PBEsol predicts that silicon-site lithium in silica (SiO2) (I-42d, tetragonal) (with 6.25% lithium) has a total spin magnetic moment of the cell of 3 μB and a maximum atom-resolved spin moment of 0.507 μB.

PBEsol predicts that L12 TaIr3 (Pm-3m) has an enthalpy of formation of -0.7 eV atom⁻¹.

PBEsol predicts that In4Hf2SnO12 (P1, triclinic) has a cell volume per atom of 12 A^3/atom.

PBEsol predicts that vanadium-site tantalum (site 2 of 3) in V3SnO8 (P2, monoclinic) (1/6 substitution) has an electronic DOS in a window of about ±0.4 eV centered on the Fermi energy of 0.410 states/eV per atom, a spin polarization near the Fermi level of 93.66 %, a total spin magnetic moment of the cell of 6 μB and a maximum atom-resolved spin moment of 1.183 μB.

HSE06 gives Ti4CuNi (P4/mmm) a cell volume per atom of 15 A^3/atom.

PET-OMAD-S (machine-learned potential) predicts that a neutral germanium antisite on the hafnium site in hafnium digermanide (HfGe2) (Cmcm, orthorhombic) (Hf-rich limit, 30-atom supercell) has a formation enthalpy of 4.2 eV.

r²SCAN gives a (110) slab of Nb3MoRu (Cmcm, orthorhombic) (film thickness 8.7 Å) an electronic DOS in a window of about ±0.2 eV centered on the Fermi energy of 0.735 states/eV per atom.

vdW-DF-cx gives the neutral selenium vacancy in Rb2FeSe2O6 (R-3m, rhombohedral) (44 atoms per supercell, pure elements as reference) (remark: doubtful: it includes the strain energy of another functional's geometry) a formation enthalpy of -0.3 eV.

PBEsol+DMFT gives a neutral Co vacancy (next to 11 Co and 1 V) in VCo8 (I4/mmm) (27-atom cell) a largest local d moment surviving at long times in the paramagnet of 0.757 μB and a maximum short-time (τ = 0) d-shell moment of 1.917 μB.

r²SCAN gives AuCu4Zn4 (I4/mmm, tetragonal) an electronic DOS in a window of about ±0.4 eV centered on the Fermi energy of 0.261 states/eV per atom.

HISS gives a film, in (11-20) orientation, of BaMoF6 (thickness t ≈ 11 Å (ordered-cell indices)) a maximum atom-resolved spin moment of 1.309 μB.

LDA predicts that VNi3 (P6_3/mmc, hexagonal) has an electronic DOS in a window of about ±0.4 eV centered on the Fermi energy of 0.914 states/eV per atom.

r²SCAN gives the neutral titanium vacancy (site 1 of 2) in Ti6C5O (C2/m, monoclinic) (supercell of 36 atoms) an average outward displacement of the defect's nearest neighbors of 0.079 angstrom and a maximum host-atom displacement of 0.104 angstrom.

HSE06 gives Pd2Ni2Zn3 (R-3m) an electronic DOS in a window of about ±0.2 eV centered on the Fermi energy of 0.322 states/eV per atom.

HSE06 gives Pt2PdZn4 (I4/mmm, tetragonal) an electronic DOS in a window of about ±0.4 eV centered on the Fermi energy of 0.208 states/eV per atom.

LDA predicts that a (10-10) slab of Sr2MgS3 (P-3m1, trigonal) (film thickness 3.5 Å) (remark: doubtful: it includes the strain energy of another functional's geometry) has a specific surface energy of 1.1 J/m².

r²SCAN gives a (110) slab of YScRuAg (P4mm, tetragonal) (film thickness 7.0 Å) a workfunction of 3.7 eV.

HSEsol predicts that silicon-site aluminum in Y3Si2 (P4/mbm, tetragonal) (with 6.25% aluminum) has an electronic DOS in a window of about ±0.4 eV centered on the Fermi energy of 0.610 states/eV per atom.

SG4 predicts that the (100) surface of ScNiC2 (P4/nmm) (8.3 Å film) (remark: doubtful: it includes the strain energy of another functional's geometry) has a specific surface energy of 2.3 J/m².

DD-r2SCANH gives AgRhF4 (Cmmm, orthorhombic) a calculated widest DOS gap near the Fermi level EF of 3.726 eV and a calculated HOMO-LUMO gap of 3.726 eV.

WC predicts that SrSiVBiO8 (P3, trigonal) (remark: doubtful: the cell and its end members may not have kept one structure) has a ΔE_mix vs. P-3 SrSiV2O8 and P-3 SrSiBi2O8 of 32.97 meV per atom.

HSE06 predicts that Pb substituting for Al (8-fold site) in RuRh2Al3 (P4/mmm) (1 in 12) has an electronic DOS in a window of about ±0.4 eV centered on the Fermi energy of 0.155 states/eV per atom.

LDA predicts that a (010) slab of HfMoSb4 (Cm, monoclinic) (film thickness 3.6 Å) (remark: doubtful: it includes the strain energy of another functional's geometry) has a specific surface energy of 1.2 J/m².

r2SCAN+D3(BJ) gives ZnGeS3 (R-3) an enthalpy of formation of -0.5 eV atom⁻¹.

r2SCAN+SOC gives ruthenium-site gadolinium in B2 ruthenium aluminide (Pm-3m, cubic) (with 25% gadolinium) an electronic DOS in a window of about ±0.4 eV centered on the Fermi energy of 0.480 states/eV per atom, a total spin magnetic moment of the cell of 7.567 μB, a maximum atom-resolved spin moment of 6.890 μB and a magnitude of the largest atomic orbital magnetic moment of 0.014 μB.

Hartree-Fock predicts that Ca2RuAgO6 (R3, rhombohedral) (remark: doubtful: it relaxed to a cell whose proportions differ from the given one's by over 8%) has a maximum atom-resolved spin moment of 2.095 μB.

PBEsol gives Pb12S10TeSe (C2/m, monoclinic) (remark: doubtful: the gap is so narrow that the bands may be inverted) a directionally averaged hole effective mass (harmonic mean) of 0.103 m0.

SCAN gives selenium-site phosphorus in antifluorite sodium selenide (1/8 substitution) a total spin magnetic moment of the cell of 1 μB and a maximum atom-resolved spin moment of 0.272 μB.

r²SCAN predicts that Hf2TaRh3Zn6 (Cmm2, orthorhombic) has an enthalpy of formation of -0.4 eV atom⁻¹.

HSE06 gives a (010) slab of Pb3Zn2S5 (C2/m, monoclinic) (film thickness 6.1 Å) a valence band maximum below the vacuum level of 5.4 eV.

r²SCAN gives platinum-site nickel (site 1 of 2) in Co5Pt2Pd (R3m, rhombohedral) (with 25% nickel) an electronic DOS in a window of about ±0.4 eV centered on the Fermi energy of 0.919 states/eV per atom, a spin polarization near the Fermi level of -68.93 %, a total spin magnetic moment of the cell of 21.31 μB and a maximum atom-resolved spin moment of 2.105 μB.

WC predicts that calcium-site indium (site 3 of 3) in Ca5ZnO6 (C2/m, monoclinic) (1/20 substitution) (remark: doubtful: it includes the strain energy of another functional's geometry) has an energy of substitution of 4.8 eV.